DFT results

Q: What does r2SCAN meta-GGA give for Au5Sn in Cmmm, no. 65?
A: The R at λ = 450 nm is 60 %, the R at λ = 550 nm is 74 %, the R at λ = 633 nm is 76 % and the R at λ = 650 nm is 76 %.

Task: estimate the r2SCAN meta-GGA result for CrMnRu in Imma, no. 74.
Answer: density of states at the Fermi level 0.91 per eV per atom

Q: What does r²SCAN+U+rVV10 give for Tl3MnIn3Cl8 in R-3m, no. 166?
A: The magnetization is 0.12 T.

Q: What does r²SCAN+U give for GdMnTeO6 in C2/c, no. 15?
A: The electron effective mass is 3.30 m_0.

Task: estimate the r2SCAN meta-GGA result for TiCoNiGa in F-43m, no. 216.
Answer: Ti-3d N(E_F) per eV per Ti atom 0.43, Co-3d N(E_F) per eV per Co atom 0.10, Ni-3d N(E_F) per eV per Ni atom 0.13, Ga-4s N(E_F) per eV per Ga atom 0.005 and Ga-4p N(E_F) per eV per Ga atom 0.10

Task: estimate the r²SCAN+U result for MgNb4VO12 in P1, no. 1.
Answer: single-crystal elastic constant C44 61.8 GPa, single-crystal elastic constant C55 66.7 GPa, single-crystal elastic constant C66 32.9 GPa, single-crystal elastic constant C14 9.4 GPa, single-crystal elastic constant C15 1.3 GPa and single-crystal elastic constant C16 -1.1 GPa

Task: estimate the r²SCAN+rVV10 result for La4BiSb2P in P2/m, no. 10.
Answer: solar absorptance of an opaque sample 62 %, VLT (10 nm film) 43 %, width of the hyperbolic region 0.00 eV and absorptive part ε_2 of the interband dielectric function averaged from 800 to 2500 nm 11

Q: What does r2SCAN meta-GGA give for LiBa3Os2O9 in P6_3/mmc, no. 194?
A: The μ_Os is 0.63 Bohr magnetons.